Simulation summary

Q: What does r²SCAN+rVV10 give for ZnSnSb2 (space group I-42d)?
A: The energy separation ΔE to the next valence band is 0.00 eV.

Task: estimate the r²SCAN result for GaO$_6$PaSn (space group P$\bar{3}$1c).
Answer: energy separation ΔE to the next valence band 0.13 eV

Task: estimate the r²SCAN+rVV10 result for Cl$_6$ISb (space group P$\bar{1}$).
Answer: energy separation ΔE to the next valence band 0.01 eV

Task: estimate the r²SCAN result for CaO$_6$SnW (space group P$\bar{3}$1c).
Answer: energy separation ΔE to the next valence band 0.00 eV